Tl2Nb3Se6 (space group P-62m) was studied in DFT-r2SCAN, where its net magnetic moment equals 0.00 μB/atom.